DFT results

We ran RPBE on a single Cr adatom on the Ti(0001) surface (remark: the same calculation in r2SCAN+rVV10 missed its lab check on metal adatoms) and found that its adsorption energy from the free atom (negative if bound) is -2.713 eV.

When a bilayer of HfSSe (S-Hf-Se from the bottom) on HfSSe (Se-Hf-S from the bottom) in AcB CbA stacking (site order: bottom to top, uppercase = anion) is calculated with rev-vdW-DF2 with spin-orbit coupling (remark: not checked against measurements), the calculated band gap is 0.39 eV.

We ran rev-vdW-DF2 on r2SCAN+rVV10 geometries on the reaction Nb-O + NH3 → Nb-NH2 + H-O of one molecule with one Nb-O bond in Nb2O5 (amorphous) (representative scissile bond of 2.05 Å, attacked Nb center 7-fold coordinated by O, departing O 2-fold by Nb with a bond angle of 110°) (remark: barely checked against measurements; a learned potential made the glass; other bonds change too; probably about 0.2 eV too low, to judge by coupled cluster on molecules; the search is unsure in glasses with a metal; the attacked bond doesn't fully break) and found that its transition-state energy (relative to the free gas and the empty glass) is 1.45 eV.

We ran HISS on the B-Si pair (B_Si–Si_N) in beta-Si3N4 (at the N site with 3 Si neighbors (average distance 1.73 Å), spin moment 1 μB in the +1 charge state and 0 μB in the 0 charge state) (remark: the same atoms are lower as another defect) and found that its mass-weighted displacement ΔQ between the charge states (+1/0) is 1.11 amu^½ Å and its largest displacement of an atom between the charge states (+1/0) is 0.19 Å.

When an In atom (bonded to 6 O at 2.18 to 2.39 Å) in amorphous ternary oxide containing indium and gallium in a mole ratio of 3 to 1 (defect-free quenched configuration #5) is calculated with r2SCAN with semicore states (remark: such values missed their lab check, which had only other elements; a learned potential made the glass), the quadrupole coupling C_Q of ¹¹⁵In is 189 MHz.

When the etch step (*O)3SiH + HF(g) + H2O(g) → (*O)2SiHF + *OH + H2O(g) (HF breaking the Si-O back bond, with H2O as the proton's relay) on Si-H-terminated α-cristobalite SiO2(101) with 4.9 Si-H nm⁻² (lateral cell size: 1.63 nm²) is calculated with r2SCAN+rVV10, the lower bound on the transition state's imaginary frequency is 373 cm-1.

When randomly placed As atoms on Cu sites in Cu (Fm-3m) (2.9 per 100 lattice sites, atoms at rest, averaged over directions) is calculated with LDA + Kubo-Greenwood on PBEsol geometries, the residual resistivity is 14.8 μΩ cm and the residual resistivity per defect concentration is 5.1 μΩ cm per % of sites.

When the surface reaction SiHCl3* → SiHCl2* + Cl* on silicon-terminated Mo3Si(110) precovered with 3.7 PF3/nm² (periodic surface cell of 1.35 square nanometres) is calculated with harmonic transition-state theory on RPBE//rev-vdW-DF2 (remark: a lower path, on which other bonds change too, may exist; the reactant is unbound in this method, so this means little), the log10 of the forward rate constant in s⁻¹ (200 °C) is 1.4, the log10 of the forward rate constant in s⁻¹ (300 °C) is 3.3 and the log10 of the forward rate constant in s⁻¹ (400 °C) is 4.5.